A Zn atom (bonded to 4 O at 1.97 to 2.09 Å) in amorphous indium gallium zinc oxide with an atomic ratio of In:Ga:Zn = 1:1:2 (sample 2, generated by quenching, no defect introduced) was studied in r2SCAN with semicore states (remark: such values missed their lab check; a learned potential made the glass), where its electric quadrupole interaction constant C_Q(⁶⁷Zn) equals -22.1 MHz.

Within rev-vdW-DF2, the reaction 3 MoO2I2(g) + SiH(CH3)3(g) → Mo(s) + 2 MoOI3(g) + SiO(g) + 3 CO(g) + 5 H2(g) (remark: this method missed its lab check, putting depositions too far uphill) is found to have a ΔE_elec of reaction of 9.12 eV, a reaction free energy ΔG(T = 200 °C, pi = 1 bar for each gas) of 3.61 eV, a reaction free energy ΔG(T = 300 °C, pi = 1 bar for each gas) of 2.67 eV and a reaction free energy ΔG(T = 400 °C, pi = 1 bar for each gas) of 1.72 eV.

Within DFT-HSE06, Cl on Zr's site in free-standing monolayer ZrNCl (β) (remark: the same atoms are lower as another defect; such values missed their lab check) is found to have a (+1/0) defect level above the top of the valence band of 0.78 eV, a (+1/0) defect level below the bottom of the conduction band of 2.12 eV, a (+1/0) charge transition level relative to the vacuum level of -6.65 eV, a (0/-1) defect level above the top of the valence band of 1.21 eV, a (0/-1) defect level below the bottom of the conduction band of 1.68 eV and a (0/-1) charge transition level relative to the vacuum level of -6.22 eV.

Within ωB97M-V//r2SCAN+rVV10, HfCl4 adsorbed on a full inhibitor layer of trimethoxy(propyl)silane (bound by Si(nPr)(OMe)3 + H* → SiC5H13O2* + CH4O; 1.6 per nm²) on amorphous Ta2O5 with 4.7 OH per nm² (1.27 nm² cell) (remark: not checked against measurements; one patch of a glass that a learned potential made; the slab has a lower form) is found to have a molecular E_ads, negative for exothermic adsorption of -1.49 eV.

The reaction Si-O + H2 → Si-H + H-O of one molecule with one Si-O bond in B/P co-doped amorphous silica (3 B and 2 P per 14 Si, Si₂₈B₆P₄O₇₅ supercell) (one site chosen for a low-lying TS, d(Si–O) = 1.6 Å, ∠Si–O–Si = 149°, 4 O on the attacked Si, 2 Si on the leaving O) was studied in r2SCAN+rVV10 (remark: barely checked against measurements; the glass is a bond-switching model; other bonds change too; probably about 0.2 eV too low, to judge by coupled cluster on molecules; a higher saddle may lie on the way), where its barrier height ΔE‡ relative to the infinitely separated molecule and glass equals 1.64 eV and its activation energy relative to the molecule's lowest-energy state next to the bond equals 1.53 eV.

The ligand transfer O* + NbF5 → O-NbF4* + F*, which hands F to a top Ga atom (originally bonded to 3 O) on bare β-Ga2O3(010) (1.37 nm² cell) was studied in RPBE//r2SCAN+rVV10 (remark: not checked against measurements; a higher saddle may lie on the way; the saddle may be that of another motion; the surface is metastable, as it has a lower form), where its TS energy relative to separated reactants equals -1.47 eV and its reverse activation energy equals 1.23 eV.

Cu3Au-type LiAu₃ (geometry optimized at the r²SCAN level) was studied in HSE06 + Boltzmann transport with a constant relaxation time (remark: the same calculation in r2SCAN missed its lab check on Hall coefficients for a constant mean free path; the mean Hall coefficient's sign depends on the scattering that is assumed), where its ordinary Hall coefficient for ωcτ ≪ 1 at 295 K (RH < 0 for electrons) equals 0.259 ×10⁻¹⁰ m³/C.

the CH₂C(O)CHCC(C)CC + O → CHC(O)CHCC(C)CC + OH reaction with all species adsorbed on Ru(10-11) was studied in optB88-vdW//rev-vdW-DF2 (remark: not checked against measurements), where its reaction energy for separately adsorbed reactants and products equals 0.54 eV.

An O atom (neighbours Zn at 1.91 Å (which has 4 O), Zn at 1.93 Å (5 O), In at 2.10 Å (5 O); 3.64 Å from the defect) at an O vacancy holding one H (charge +1; as H on metal; the missing O was bonded to 2 In, 1 Ga and 1 Zn; nearest metals In at 2.1 Å, Zn at 2.2 Å, Ga at 2.2 Å, In at 2.8 Å and Ga at 3.3 Å) in amorphous InGaZnO4 (cooled at 3 K/ps) was studied in HSE06 on r2SCAN geometries (remark: such values missed their lab check; a learned potential made the glass; includes a lasting rearrangement of the glass; the sign means little, as η is near 1), where its oxygen-17 quadrupolar coupling C_Q equals 3.86 MHz and its EFG asymmetry parameter η equals 0.95.

Within DFT-PBEsol, wurtzite Al₀.₇₅Sc₀.₂₅N containing 16.7 at.% lanthanum relative to total cations ((0001) film, +2% biaxial strain, one Al₂₈Sc₁₂La₈N₄₈ SQS, single-domain) (remark: not checked against measurements) is found to have a C11 of 201 GPa, a C12 of 117 GPa, a C13 of 111 GPa, a C33 of 161 GPa and a C44 of 72 GPa.

Within DFT-r2SCAN, Ca/Ta co-substituted wurtzite GaN with cation-site fractions of 4.17% Ca and 2.08% Ta (no applied stress, one quasirandom Ga₄₅Ca₂TaN₄₈ supercell, single-domain homogeneous reversal by way of the h-BN-type structure) (remark: the same calculation in r2SCAN+rVV10 missed its lab check; real films switch at far lower fields) is found to have an Ec,int from the path's maximum slope, forward direction of 36.8 MV/cm and an Ec (intrinsic, max. path slope, backward) of 36.8 MV/cm.

Within r2SCAN+rVV10, 1T-HfS₂ monolayer, free-standing, with one top-side S point vacancy and one Cu atom (relaxed adsorption geometry, approach from above) is found to have a net Bader charge of Cu of -0.38 e and a nearest-neighbor Cu–Hf distance of 2.76 Å.

Within rev-vdW-DF2//r2SCAN+rVV10, the removal of one surface atom as ZrBr4(g) on initially bare monoclinic ZrO2(-111), after replacing 6.8 O per nm² by 2 Br each (1.33 nm² cell) (remark: not checked against measurements; a rebuilt layer, which a real surface needn't reach; an upper bound) is found to have a lowest removal energy found among the sites, with any ligands supplied by the surface of 0.66 eV.

Within r2SCAN+rVV10//rev-vdW-DF2, the reaction HMe-amd* → Me-amd* + H* on Si-terminated IrSi(011) (axes b < a < c) (HMe-amd: N,N'-dimethylacetamidine, Me-amd: N,N'-dimethylacetamidinate) (remark: the same calculation in rev-vdW-DF2 missed its lab check) is found to have an activation barrier relative to the adsorbed reactant of 0.75 eV and an Ea,app (from the gas-phase reactant) of -1.78 eV.

The reaction Si-O + NH3 → Si-NH2 + H-O of one molecule with one Si-O bond in SiO₂ in the amorphous state (single typical site: bond length 1.61 Å, Si under attack with 4 O neighbors, departing O with 2 Si neighbors and a bond angle of 158°) was studied in rev-vdW-DF2 on r2SCAN+rVV10 geometries (remark: barely checked against measurements; a learned potential made the glass; other bonds change too; probably about 0.2 eV too low, to judge by coupled cluster on molecules; includes the molecule's move from another atom, where it may react more easily), where its activation energy relative to the molecule's lowest-energy state next to the bond equals 2.21 eV.

Within PBEsol (partly with r2SCAN force constants) + T-matrix and Boltzmann transport, Al on Hf's site in monoclinic HfO2 (P21/c) (charge +1, no free-carrier scattering, 1e20 defects/cm³, averaged over directions) (remark: the same calculation in r2SCAN missed its lab check on dopants that give free carriers; the defect's scattering is probably a little low; the host's anharmonic force constants fit less well than usual; rough, as a distortion around the defect is nearly unstable) is found to have a decrease in the lattice contribution to the thermal conductivity at 300 K of 30 % and an increase in thermal resistivity at 300 K of 33 m K/kW.

Within rev-vdW-DF2, the surface step Ta(CH₃)₃Cl* + AlH₃Cl* → TaH(CH₃)₃Cl* + AlH₂Cl* on the aluminum-terminated (110) face of Al₃Ta (remark: this method missed its lab check) is found to have an activation energy Ea (reference: reactants adsorbed separately) of 0.60 eV.

Within a collision-limit estimate on PBE0-D3(BJ), the gas-phase reaction ZrCp2(NEt2)2 → ZrCp2(NEt2) + NEt2 (remark: not checked against measurements) is found to have a log10(k∞,max/s⁻¹) at 200 °C of -7.8, a log10(k∞,max/s⁻¹) at 300 °C of -2.8 and a log10(k∞,max/s⁻¹) at 400 °C of 0.7.

Within DFT-r2SCAN, a Ga atom (bonded to 4 O at 1.84 to 2.00 Å) in amorphous In-Ga-Zn oxide (In:Ga:Zn = 1:2:1) (defect-free, quenched sample 2) (remark: such values missed their lab check; a learned potential made the glass) is found to have a ⁷¹Ga NMR quadrupolar coupling parameter C_Q of 25.3 MHz and an EFG asymmetry parameter η of 0.24.

An O atom (bonded to 3 In and 1 Zn; 2.77 Å from the defect) at an O vacancy holding one H (charge -1; as H on metal; the missing O was bonded to 4 In; nearest metals In at 1.7 Å, In at 1.9 Å, In at 2.2 Å, In at 3.1 Å and In at 3.7 Å) in amorphous indium gallium zinc oxide with an atomic ratio of In:Ga:Zn = 10:1:1 was studied in DFT-r2SCAN (remark: not checked against measurements; a learned potential made the glass; it may ionize in a larger cell; metals trap two of the electrons, and in HSE06 such forms are almost never as stable as charge +1; without the cell's charged background, about 0.2 eV higher per unit of positive charge; with the core hole its sign may differ), where its O 1s BE shift (initial state only) vs. mean O BE of the defect-free film equals 0.39 eV and its initial-state chemical shift of the O 1s XPS binding energy from the same atom's defect-free value equals -0.10 eV.

Within PBE0-D3(BJ)//ωB97X-D3(BJ), the gas-phase dissociative electron attachment e⁻ + SnCl2(PMe3) → SnCl(PMe3)⁻ (as loosely held pieces) + Cl (remark: not checked against measurements; a ground state's spin is unsure) is found to have a thermochemical threshold Eth(0 K) of 3.42 eV.

Within r2SCAN + Boltzmann transport with a constant mean free path, LuB2C2 (P4/mbm) (r2SCAN structure) (remark: this method missed its lab check) is found to have a weak-field ordinary Hall coefficient at 295 K with the magnetic field along the a axis of -3.35 ×10⁻¹⁰ m³/C, a low-field ordinary RH (295 K, H ∥ c) of -1.51 ×10⁻¹⁰ m³/C and an ordinary Hall coefficient R0 in the weak-field limit at 295 K, averaged over directions (negative for electron-like carriers) of -2.73 ×10⁻¹⁰ m³/C.

Within vdW-DF2, O₃/θ-TaN(0001) with a full monolayer of NH on the next-layer N positions (1.12 intact molecules per nm²) (remark: not checked against measurements; an idealized termination; at best metastable, as a reacted form is lower in r2SCAN+rVV10) is found to have a binding energy to the surface (negative if bound) of -1.35 eV.

The reaction Si-N + H2 → Si-H + H-N of one molecule with one Si-N bond in silicon-rich hydrogenated amorphous silicon nitride (SiN:H) with 13% H (modelled as Si52N56H16) (at one 1.75 Å bond picked as typical, with the attacked Si bonded to 4 N, and the leaving N to 3 Si at angles of 125° and 127° to the bond) was studied in r2SCAN+rVV10 (remark: the glass is a bond-switching model; other bonds change too; the highest of 2 saddles; a higher saddle may lie on the way), where its zero-point correction to ETS, with the free gas and the empty glass as reference equals 0.11 eV.